DFT results

r2SCAN gives Li-site Zn (site 1 of 2) in NaLi$_{2}$InF$_{6}$ (R3) (1 in 8) a substitution energy E$_{sub}$ of 4.1 eV.

r2SCAN+SOC predicts that the Pd$_{3}$AgCu$_{2}$ (10-10) surface (P-3m1) (7.1 Å film) has a vacuum work function of 4.8 eV.

HSE06 gives ordered Mg$_{0.4}$Zn$_{0.6}$Te (I-4m2) a lattice parameter a of 4.423 angstrom, a lattice parameter c of 31.56 angstrom, a density ρ of 4.747 g cm⁻³, a mean nearest-neighbour distance of 2.697 angstrom and a shortest interatomic distance d$_{min}$ of 2.676 angstrom.

PBEsol predicts that the ordered RuGe$_{0.5}$Si$_{0.5}$ (100) surface (P2$_{1}$) (9.5 Å film) has a surface energy of 2.1 J/m2.